DFT results

SrLaAgAu in Amm2 by r2SCAN => average Sr Bader charge 1.32 e, average La Bader charge 1.40 e, average Ag Bader charge -1.17 e, average Au Bader charge -1.54 e